We ran DFT-HSE06 on ZnHg3Te4 (P-43m) and found that its formation enthalpy is -0.35 eV/atom.
When Sc$_3$PtCu$_2$Al$_3$ (P$\bar{6}$2m, no. 189) is calculated with DFT-HSE06 (remark: doubtful: it includes the strain energy of another functional's geometry), the formation enthalpy is -0.74 eV/atom.
When Ta$_2$AuNiCu$_2$In$_2$ (P$\bar{4}$m2, no. 115) is calculated with optPBE-vdW, the formation enthalpy is 0.12 eV/atom.
When wolframite-type InNbO$_4$ is calculated with revTPSS (remark: doubtful: it includes the strain energy of another functional's geometry), the formation enthalpy is -2.10 eV/atom.
When LaHfBiO$_6$ (P312, no. 149) is calculated with DFT-PBEsol, the formation enthalpy is -2.55 eV/atom.
When Sr$_3$In$_2$Ge$_4$ (C2/m, no. 12) is calculated with DFT-r2SCAN, the formation enthalpy is -0.55 eV/atom.
We ran DFT-PBEsol on Au2AsBi (I-42d) and found that its formation enthalpy is 0.13 eV/atom.
When CuGeSbSe (R3m, no. 160) is calculated with DFT-r2SCAN, the formation enthalpy is -0.13 eV/atom.